We ran DFT (r2SCAN) on the silicon-lutetium pair (SiHf–LuHf) in monoclinic HfO2 (space group P2_1/c) (remark: some electrons of Lu_Hf–Si_Hf(-2) may be the host's own) and found that its pairing energy for (Lu_{Hf}-Si_{Hf})[2-] formed from Lu_{Hf}[1-] + Si_{Hf}[1-] (positive means attraction) is 0.09 eV.
When N on O's site next to Sn on In's site in InGaZnO4 (space group P2/m) (an ordered alloy) is calculated with PBE0, the pairing energy for (N_{O}-Sn_{In})[1+] formed from N_{O}[0] + Sn_{In}[1+] (positive means attraction) is -0.63 eV and the pairing energy for (N_{O}-Sn_{In})[0] formed from N_{O}[1-] + Sn_{In}[1+] (positive means attraction) is 0.56 eV.
We ran PBE0 on the zinc-magnesium pair (ZnGa–MgGa) in beta-Ga2O3 and found that its pairing energy for (Mg_{Ga}-Zn_{Ga})[0] formed from Mg_{Ga}[0] + Zn_{Ga}[0] (positive means attraction) is 0.38 eV, its pairing energy for (Mg_{Ga}-Zn_{Ga})[1-] formed from Mg_{Ga}[1-] + Zn_{Ga}[0] (positive means attraction) is 0.19 eV and its pairing energy for (Mg_{Ga}-Zn_{Ga})[2-] formed from Mg_{Ga}[1-] + Zn_{Ga}[1-] (positive means attraction) is -0.43 eV.
When the tin-germanium pair (SnSi–GeSi) in α-quartz SiO2 is calculated with DFT (r2SCAN), the pairing energy for (Ge_{Si}-Sn_{Si})[0] formed from Ge_{Si}[0] + Sn_{Si}[0] (positive means attraction) is -0.01 eV and the pairing energy for (Ge_{Si}-Sn_{Si})[1-] formed from Ge_{Si}[0] + Sn_{Si}[1-] (positive means attraction) is 0.14 eV.
We ran PBE0 on the magnesium-hafnium pair (MgZr–HfZr) in monoclinic ZrO2 (space group P2_1/c) and found that its pairing energy for (Hf_{Zr}-Mg_{Zr})[0] formed from Hf_{Zr}[0] + Mg_{Zr}[0] (positive means attraction) is 0.00 eV and its pairing energy for (Hf_{Zr}-Mg_{Zr})[2-] formed from Hf_{Zr}[0] + Mg_{Zr}[2-] (positive means attraction) is 0.03 eV.
When the lithium-lithium pair (LiAl–LiAl) in AlN is calculated with hybrid DFT (HSE06) (remark: Li_Al–Li_Al can rearrange into a lower defect), the pairing energy for Fermi level in the middle of the gap (positive means attraction) is -1.54 eV.
When Be on Ga's site next to F on N's site in wurtzite GaN (space group P63mc) is calculated with DFT (r2SCAN), the pairing energy for (Be_{Ga}-F_{N})[1+] formed from Be_{Ga}[1-] + F_{N}[2+] (positive means attraction) is 1.74 eV and the pairing energy for (Be_{Ga}-F_{N})[1-] formed from Be_{Ga}[1-] + F_{N}[0] (positive means attraction) is 0.98 eV.